Simulation summary

crystal  symmetry  functional  shear modulus (Hill average) [GPa]  Young's modulus (Hill average) [GPa]  elastic constant C11 [GPa]  elastic constant C12 [GPa]  elastic constant C13 [GPa]  elastic constant C33 [GPa]
FeCs2Se2O6  R-3m  DFT (PBEsol)  20.23  53.13  108.1  50.95  26.33  48.96
LiSrTeF  P4/nmm  PET-MAD-S 1.6+D3(BJ) (machine-learned potential)  28.76  71.02  97.85  15.87  29.22  61.70